Formula  Method  Ta-F bond length to the leaving ligand in the reactant [Å]  Total Wiberg-Mayer bond order to the leaving ligand  Reciprocal of the compliance constant of the bond that breaks [N/m]  q_Bader(leaving ligand) in the reactant [e]  Bond snapping energy (electronic, unrelaxed fragments) [kJ/mol]
gas-phase reaction TaF2Cl3 → TaFCl3 + F  PBE0-D3(BJ)  1.872  0.82  439  -0.67  620